{"formula": "CoFeN2", "sg": "P-4m2", "xc": "SCAN", "calculated electronic band gap [eV]": 0.00}